Simulation summary

Q: What does mBJ give for a Cr-on-Ni substitution (Cr_Ni) in nickel monoxide (R-3m) (sublattice concentration 1/14)?
A: The largest spin moment on one atom is 3.190 μB.